Calculated properties

[r²SCAN+rVV10] hydroxylated monoclinic ZrO2(-111), with 4.5 bridging OH per nm², carrying the product of O-H* + Mo(MeCp)(CO)2(NO) → O-Mo(CO)2(NO)* + MeCpH, reaction Mo(CO)2(NO)* + H2 → MoH(CO)2(NO)* + H* (with that H on an atom that held the fragment), 1.33 nm² of surface per supercell (remark: not checked against measurements; the reference surface relaxed to a lower form): activation barrier (from the adsorbed state) = 0.45 eV, transition-state energy (relative to the separated reactants) = 0.38 eV, reaction energy (from the separated reactants to the adsorbed products) = -0.92 eV
[transition-state theory on rev-vdW-DF2//r²SCAN+rVV10] amorphous Si3N4 with 4.3×10¹⁴ cm⁻² NH2 and 4.3×10¹⁴ cm⁻² NH, reaction [C6H5O]* + HfCl4 → Cl* + [C6H5O]HfCl3 at a full inhibitor layer of phenol (bound by phenol → C6H5O* + H*; 1.7 per nm²), less one molecule per cell,, 1.16 nm² supercell, gas pressure 10 Pa (remark: not checked against measurements; an unconfirmed saddle; its edge-sharing tetrahedra may be unusually reactive; one patch of a glass that a learned potential made; the slab has a lower form; with estimated vibrations): log10 of the rate constant of the reaction from the adsorbed state in s⁻¹ (250 °C) = -8.2